DFT results

r2SCAN predicts that a (110) slab of kesterite Cu2ZnSiTe4 has a surface energy γ of 0.49 J/m².
r²SCAN+rVV10 predicts that orthorhombic Sb3NF6 (Pbcm, #57) has a formation enthalpy of -1.95 eV per atom.
r2SCAN gives a (11-1) slab of monoclinic Bi2BeTa2O9 (Cc, #9) a surface energy γ of 0.97 J/m².
r²SCAN+rVV10 gives Li4Cd2As2S (P-3m1) a modulus of rigidity (G) of 30 GPa and a Young's modulus of 75 GPa.
HSE06 gives monoclinic NaSr4SnSe2S2 (P2/c, #13) a calculated smallest valence-to-conduction band separation at the same k-point of 1.90 eV and a calculated band gap in the presence of spin-orbit coupling of 1.88 eV.
r²SCAN+rVV10, for its lowest face predicts that tetragonal AgGaTe2 (P-4m2, #115) has a surface energy γ of 0.36 J/m² and an E_vac − E_VBM for this surface of 5.20 eV.
r2SCAN predicts that monoclinic NaNbO3 (P2/c, #13) has a mass density of 3.84 g/cc and a cohesive energy Ec of 5.87 eV per atom. In the lab, NaNbO3 (orthorhombic, Pbcm) shows a density of 4.55 g/cm³.
r²SCAN+rVV10 predicts that a (11-24) slab of hexagonal Ca2NiCuAs2 (P-6m2, #187) (no spin) has a WF of 3.86 eV.